Simulation summary

Q: What does PBE0-D3(BJ) give for the gas-phase reaction Ti(NMe2)2(OH)2 → Ti(NMe2)(OH)2 + NMe2 (remark: not checked against measurements)?
A: The DH_298 (bond dissociation enthalpy) is 287.4 kJ mol⁻¹ and the ΔS_rxn at 298 K and 1 bar is 184 J/(mol K).